Calculated properties

| formula | space group | case | method | remark | result | experiment |
|---|---|---|---|---|---|---|
| intermetallic MnRu$_3$ | Pmmn | - | r2SCAN meta-GGA | - | theoretical band gap 0.00 eV | - |
| vanadium molybdenum aluminum carbide (V$_3$MoAl$_2$C$_2$) | P3m1 | - | GGA-PBEsol | - | density of states within about 0.2 eV of the Fermi level 0.567 states/eV per atom | - |
| Sr3SiN3 | R-3 | - | SCAN | - | hole mass (harmonic mean over directions) 0.644 m_e | - |
| SnSi7C2 | Cm | +0.8% biaxial strain in the (001) plane | r2SCAN meta-GGA | - | density of states within about 0.2 eV of the Fermi level 0.027 states/eV per atom; energy relative to the unstrained cell 1.568 meV/atom; mean in-plane stress, positive in tension 1.873 GPa | - |
| Ba3V2O8 | R-3m | +1% uniaxial strain along [1-100], other dimensions held | DFT-LDA | - | theoretical smallest direct gap 3.808 eV | unstrained Ba3V2O8 (rhombohedral, R-3m): optical gap 4.0 eV (fundamental absorption boundary, optical absorption) |
| ZrGe$_2$Si$_3$N$_8$ | Cc | - | optB88-vdW | - | theoretical band gap 2.98 eV | - |
| magnesium lead chloride (Mg$_2$PbCl$_6$) | P$\bar{3}$1m | - | DFT-LDA | - | theoretical band gap 4.03 eV | - |
| In6AsSb5 | Pmm2 | - | PET-OMat-S (machine-learned potential) | - | shear modulus (Hill average) 18.54 GPa; Young's modulus (Hill average) 48.15 GPa; Poisson's ratio (Hill average) 0.298; Vickers hardness (empirical estimate) 2.800 GPa; longitudinal speed of sound in a polycrystal 3.464 km/s; transverse speed of sound in a polycrystal 1.857 km/s | - |
| C4H8I4Sn | P-421c | at 6 GPa | DD-RSH-CAM | - | theoretical smallest direct gap 4.826 eV | - |
| ordered Al$_{0.25}$Ga$_{0.75}$Te$_{0.75}$Se$_{0.25}$ | Cm | -0.5% biaxial strain in the (001) plane | r2SCAN+D3(BJ) | - | energy relative to the unstrained cell 0.534 meV/atom; mean in-plane stress, positive in tension -0.534 GPa | - |
| CuHg2InS4 | Cm | -1.2% biaxial strain in the (100) plane | HSE06 hybrid DFT | - | theoretical smallest direct gap 0.670 eV | - |
| Cu$_2$AlBS$_4$ | P1 | - | GGA-PBEsol | - | formation energy -0.56 eV/atom | - |
| intermetallic CoAu$_3$In$_3$Sn | Pmm2 | spins alternating (001) planes | r2SCAN meta-GGA | doubtful: it includes the strain energy of another functional's geometry | energy relative to the ferromagnetic start -6.83 meV per Co atom | - |
| α-CF$_4$ | C2/c | - | HSE06+D3 | doubtful | hole mass (harmonic mean over directions) 9.291 m_e | - |
| SrAsP | Pna2$_1$ | - | GLLB-SC | - | hole mass (harmonic mean over directions) 1.606 m_e | - |
| barium palladium sulfide (Ba$_2$PdS) | R$\bar{3}$m | - | GGA-PBEsol | - | lowest optical phonon at the zone centre (negative if imaginary) 68.50 cm⁻¹ | - |
| thallium chromium fluoride (TlCrF$_6$) | R$\bar{3}$ | - | SevenNet-0 (machine-learned potential) | - | volume 15.9 Å³/atom | - |
| Heusler MnCo2Si | Fm-3m | -1% biaxial strain in the (111) plane | PBEsol+DMFT | - | theoretical band gap 0.00 eV | unstrained MnCo2Si (full-Heusler, Fm-3m): band gap 0 eV (metallic, no gap) |
| Fr2TiH6 | P-3m1 | - | HSE06 hybrid DFT | - | formation energy -0.08 eV/atom | - |
| intermetallic RuCuAl$_3$ | I4mm | - | r2SCAN meta-GGA | - | lattice constant a 3.123 Å; lattice constant c 13.87 Å; density 6.030 g/cm³; mean distance to the nearest neighbour 2.555 Å | - |
| In$_3$Al$_2$BP$_6$ | P3m1 | - | HSEsol | - | theoretical band gap 0.58 eV | - |
| scandium cadmium aluminum oxide (ScCd$_3$AlO$_6$) | R3m | - | HSE06 hybrid DFT | - | theoretical smallest direct gap 2.122 eV | - |
| RhCo2Ni9 | P4/mmm | - | v2-sregTM | - | net magnetic moment 0.86 μB/atom | - |
| CaLa2IrO6 | R-3 | on the lattice of CaLa2CoO6 | r2SCAN meta-GGA | - | density of states within about 0.2 eV of the Fermi level 0.446 states/eV per atom; spin polarisation near the Fermi level -99.52 %; largest spin moment on one atom 0.522 μB | - |
| C$_8$H$_6$N$_2$O$_2$S$_4$ | P$\bar{1}$ | at 6 GPa | TASK | - | theoretical band gap 0.95 eV | - |
| ScOF | Pmmn | - | evGW@r2SCAN | - | theoretical smallest direct gap 8.957 eV | - |
| intermetallic Ta$_8$Sn | I4/mmm | - | GGA-PBEsol | - | lowest optical phonon at the zone centre (negative if imaginary) 59.47 cm⁻¹ | - |
| intermetallic Ni$_2$In | Pnma | - | r2SCAN meta-GGA | - | density 9.493 g/cm³; mean distance to the nearest neighbour 2.552 Å; lattice constant a 5.303 Å; lattice constant b 3.932 Å; lattice constant c 7.792 Å; mean distance from the Ni site to its 12 nearest neighbours 2.676 Å | - |
| ordered Si$_{0.5}$Ge$_{0.5}$S$_2$ | I$\bar{4}$ | -1% biaxial strain in the (100) plane | DFT-LDA | - | mean electron effective mass 1.00 m_e | - |
| ordered In$_{0.4}$Al$_{0.6}$As$_{0.2}$P$_{0.8}$ | R3m | +1.6% biaxial strain in the (0001) plane | GFN1-xTB (tight binding) | - | volume 23.8 Å³/atom | - |
| intermetallic MoMn$_3$ | Cmcm | - | MACE-MPA-0 (machine-learned potential) | without LO-TO splitting | highest zone-center phonon frequency 209 cm-1 | - |
| intermetallic Sc$_2$AgCu$_2$ | I4/mmm | - | PET-MAD-S 1.6 (machine-learned potential) | - | volume 16.9 Å³/atom | - |